SiGe [P-4m2] was studied in PBEsol, where its lowest zone-center optical phonon frequency (negative if imaginary) equals 78.68 cm^-1, its directionally averaged lattice thermal conductivity κ_L at 300 K equals 35.47 W/m·K, its lattice thermal conductivity κ_⊥ (normal to c) at 300 K equals 39.76 W/m·K, its κ_L along the c axis at 300 K equals 26.88 W/m·K and its isotropic average of the lattice thermal conductivity tensor at 300 K in the absence of isotopic disorder equals 39.59 W/m·K.

Within r2SCAN, TlCu₃O₂ (thallium copper oxide) [P2] (at 5 GPa) is found to have a lowest zone-center optical phonon frequency (negative if imaginary) of 16.53 cm^-1.

Pd2InF8 [C2/m] (-1% uniaxial strain along [010]) was studied in PET-MAD-S 1.6 (machine-learned potential), where its lowest zone-center optical phonon frequency (negative if imaginary) equals 66.32 cm^-1.

ZnTaF₆ (zinc tantalum fluoride) [P312] was studied in MACE-MPA-0 (machine-learned potential), where its lowest zone-center optical phonon frequency (negative if imaginary) equals 90.57 cm^-1.